Computed values

## NiSi2 (space group Fm-3m), Al migration by the vacancy mechanism, on Si's site, paired with a vacancy of Si
optB86b-vdW on r²SCAN geometries results
remark: not checked against measurements; an upper bound; activation energies built on it missed their lab check
barrier to long-range 3D migration: 1.21 eV
highest transition-state energy among the impurity hops, referenced to the ground-state impurity–vacancy complex: 1.03 eV

## a-In-Ga-O (In:Ga = 2:1) containing an O_i defect, mean over 3 sites with 2 In + 1 Ga around the defect's anion
DFT-HSE06 results
remark: a learned potential made the glass; not checked against measurements; it may sooner change its charge at some sites; a lower hop is often missed
lowest single-hop barrier (charge -2, the spare oxide ion moves on): 1.00 eV

## zinc-blende GaAs (space group F$\bar{4}$3m), Sn$_\text{Ga}$-O$_\text{As}$ complex, charge +1, spin 1/2, about C3v symmetry, nucleus: As with 3 Ga at 2.46 to 2.47 Å and 1 Sn at 2.61 Å, 2.61 Å from the atom with the most spin, mean of 3 alike
DFT-HSE06 results
remark: this charge is never the stable one
C$_{Q}$(⁷⁵As): 69.3 MHz
η: 0.05
atomic spin population (Voronoi partitioning): 0.084 electrons
s-orbital spin population in the atom's PAW sphere: 0.001 electrons
integrated p spin density inside the atomic PAW sphere: 0.042 electrons
atomic d spin population ρ$_{d}$ (PAW sphere): 0.001 electrons

## diffusion of the pair of substitutional Ta and a vacancy on Al sites along the Σ5 (310)[001] symmetric tilt grain boundary in L12 Al3Sc
RPBE results
remark: not checked against measurements
segregation energy relative to the same defect in bulk Al$_{3}$Sc (negative = favourable): -2.20 eV

## bare Ru(0001) surface, band of the skeletal bend at C bonded to O, two Ru and W (the 2nd highest in wavenumber of 3 such; one mode per cell) at the reacting site before the step W(CO)5* → W(CO)4* + CO* (earlier: W(CO)6 dissociates at its bond to CO), 1.0 nm² cell
r²SCAN+rVV10 results
remark: such values missed their lab check in r2SCAN+rVV10
harmonic vibrational frequency: 395 cm⁻¹

## monoclinic HfO$_{2}$, H$_\text{i}$-In$_\text{Hf}$ complex, net spin 0 μB at charge 0 and 1 μB at charge -1
DD-r²SCAN results
remark: one charge is never the lowest (negative U); from an extrapolated curve; such values missed their lab check
structural relaxation energy of the q = -1 state from the atomic positions of the q = 0 state: 1.03 eV
S (q = -1, from the q = 0 geometry): 28

## the reaction Al(CH3CH(CH2)CH3)(Cp)* → Al(CH3CH(CH2)CH3)* + (Cp)* on Al/Ru-terminated RuAl(110)
rev-vdW-DF2 results
remark: this method puts whole depositions too far uphill; an adsorbate's ring lies on the surface, and has nearly left its metal
reaction energy with each species adsorbed separately: -0.41 eV

## the reaction AlCl3* → AlCl2* + Cl* on Al-terminated Al3Ti(110) precovered with 3.6 N(CH3)2 per nm², 1.4 nm² cell
optB88-vdW//rev-vdW-DF2 results
remark: the same calculation in rev-vdW-DF2 missed its lab check on clean surfaces' barriers; the barrier may be too high, as the path starts above the reactants' lowest state
activation energy (E$_{a}$) relative to the adsorbed reactant state: 1.28 eV
E$_{TS}$ relative to the gas-phase reactant: -0.49 eV
transition-state energy relative to that on the clean surface, both referenced to the gas phase: 1.30 eV

## rutile SnO$_{2}$ (space group P4$_{2}$/mnm), N$_\text{O}$-N$_\text{O}$ complex, charge 0, spin 1, about C2h symmetry, nucleus: O with 3 Sn at 2.06 to 2.08 Å, 2.92 Å from the atom with the most spin, mean of 4 alike
DFT-HSE06 results
¹⁷O isotropic hyperfine coupling constant: -1.59 MHz
¹⁷O dipolar hyperfine coupling T (A∥ = a$_{iso}$ + 2T): -1.79 MHz
¹⁷O NQCC: 6.34 MHz
η: 0.11
atomic spin population (Voronoi partitioning): 0.020 electrons
s-orbital spin population in the atom's PAW sphere: 0.001 electrons

## gas-phase proton-transfer reaction WO(CH$_{3}$O)$_{2}$F$_{2}$ + CH$_{3}$OH → WO(CH$_{3}$O)$_{3}$F + HF
r²SCAN-D4//ωB97X-D3(BJ) results
remark: the same calculation in ωB97M-V missed its lab check on transition metals' reaction enthalpies
ΔH$_{r}$(T = 298 K): 21.8 kJ mol⁻¹

## β-Ga$_{2}$O$_{3}$, V$_\text{O}$-Li$_\text{Ga}$ complex, charge +1, spin 1/2, on the Ga site with 4 O at a mean 1.84 Å and the O site with 3 Ga at a mean 1.91 Å, about C1 symmetry, nucleus: Ga with 6 O at 1.92 to 2.07 Å, 2.03 Å from the atom with the most spin
PBEsol on HSE06 geometries results
remark: the isotropic part lacks core polarization
isotropic hyperfine parameter a(⁶⁹Ga): -50.0 MHz
⁶⁹Ga anisotropic hyperfine parameter b (A∥ = a + 2b): -0.44 MHz

## Pt_Si–H complex near the Si(001)/Si$_{3}$N$_{4}$ interface, 3.9 Å into the Si from interface 1
HISS results
remark: one site in one model; one charge is only metastable; not checked against measurements
(-1/-2) charge transition level above the Si VBM: 1.61 eV

## Al-W co-doped m-HfO$_{2}$ (P21/c), 12.5 cat% Al and 6.25 cat% W, stress-free, one quasi-random Hf26Al4W2O64 cell
r²SCAN+rVV10 results
remark: not checked against measurements
mean optical dielectric constant: 4.56

## OH-terminated α-cristobalite SiO$_{2}$(101) with 4.9 single Si-OH groups per nm², band of the Hf-O stretch of O bonded to C and Hf (mixed with the Hf-C stretch of CH3 bonded to Hf; one mode per cell) at the reacting site after the step O-H* + Hf(MeCp)2Me(OMe) → O-Hf(MeCp)Me(OMe)* + MeCpH, 1.6 nm² cell
DFT-PBEsol results
remark: such values missed their lab check in r2SCAN+rVV10; the product may have lower forms
harmonic vibrational frequency: 460 cm⁻¹

## ZrSiO4 (space group I41/amd), La on Zr's site next to interstitial H, charge +1, spin 1/2, about C1 symmetry, nucleus: La with 8 O at 2.29 to 2.58 Å, part of the defect, 2.58 Å from the atom with the most spin
r²SCAN on HSE06 geometries results
remark: this charge is never the stable one
atomic spin population (Voronoi partitioning): 0.008 electrons

## near-interface N dangling bond with three Ga back bonds for SiO$_{2}$ on polar-oriented Al$_{0.25}$Ga$_{0.75}$N, 0.9 Å into the Al0.25Ga0.75N from interface 2, the N face, (000-1), of Al0.25Ga0.75N against SiO2, total charge 0, reaction: N-H + H′2 → N-H′ + HH′
r²SCAN+rVV10 results
remark: one path at one site in one model; not checked against measurements
forward activation energy: 2.48 eV
reverse energy barrier: 2.48 eV
reaction energy: 0.00 eV

## orthorhombic Ni$_{2}$Si (space group Pnma), V_Si–He complex, He next to 10 Ni
DFT-r2SCAN results
remark: rough, from a coarse k-mesh
relaxation volume ΔV$_{rel}$: -0.7 Å^3

## pristine Co(0001), ordered monolayer of the carboxylic acid C7HF5O2 (R-COOH → RCOO* + ½ H2, R = pentafluorophenyl)
rev-vdW-DF2 results
remark: this kind of calculation missed its lab check
grafting density giving the lowest per-molecule energy (of 2.72, 3.17 and 3.81): 3.81 molecules/nm²

## transition state in the aqueous oxidation of the Ge-Si bond of Ge(SiH3)3-SiH3 (a cluster model of SiGe) by H2O2 with HCl, 3 further explicit waters, etchant at 1 mol/L, its parts already together, one-step oxidation; at this point: Ge-O forms, Si-O forms, Ge-Si breaks, O-O breaks and H transfer
B3LYP-D4/C-PCM results
interatomic distance r(Ge-Si) for the bond to the departing group: 2.500 Å
magnitude of the unstable-mode frequency: 584 cm⁻¹
Ge-O distance (forming bond): 2.653 Å
∠(incoming group···central atom–leaving group): 50 deg

## amorphous In-Zn oxide (In:Zn = 1:1), Zn atom (bonded to 3 O and 1 H; to 4 O without the defect; 1.71 Å from the defect) at an O vacancy holding one H (charge +1; as H on metal; the missing O was bonded to 1 In and 2 Zn; nearest metals Zn at 1.8 Å, Zn at 1.9 Å, In at 2.4 Å, In at 3.4 Å and Zn at 3.5 Å)
LAK on r²SCAN geometries results
remark: such values missed their lab check; a learned potential made the glass
QCC C_Q for Zn-67: -16.7 MHz

## bare Ir(111) surface, band of the Si-Cl stretch of Cl bonded to Ir and Si (mixed with the symmetric Ir-Si stretch of SiH bonded to Cl and two Ir; the higher in wavenumber of 2 such; one mode per cell) at the reacting site before the step SiH2Cl* → SiH2* + Cl* (earlier: SiH2Cl2 dissociates at its bond to Cl), 1.0 nm² cell
DFT-PBEsol results
remark: one H had left the Si atom beforehand, which the equation doesn't show
⟨d⟩ of the stretching bonds: 2.162 Å

## gas-phase proton-transfer reaction Ti(NH$_{2}$)$_{2}$I$_{2}$ + NH$_{3}$ → Ti(NH$_{2}$)$_{3}$I + HI
ωB97M-V//ωB97X-D3(BJ) results
remark: this method missed its lab check on activation energies; the saddle lies below the separated products
enthalpy of the singlet transition state relative to the separated reactants at 298 K: 45.1 kJ mol⁻¹

## Ti-doped zinc-blende Zn$_{0.67}$Mg$_{0.33}$O (4.17% of cation sites) with 4.17% compensating cation vacancies, stress-free, one quasi-random Zn28Mg16Ti2O48 cell
r²SCAN+rVV10 results
mean atomic charge of Zn from Bader analysis: 1.27 e
mean atomic charge of Mg from Bader analysis: 1.73 e
mean atomic charge of Ti from Bader analysis: 2.22 e
mean atomic charge of O from Bader analysis: -1.41 e

## interstitial Rh atom in amorphous hydrogenated silicon nitride, a-SiN:H, containing 20 at.% H, charge 0, mean over cells
DD-PBE0 on r²SCAN geometries results
remark: not checked against measurements; the glass is a bond-switching model; a lower path may be missing; the guest binds to a flaw of the glass in some cells
overall barrier to travel 10 Å from the most stable position: 2.07 eV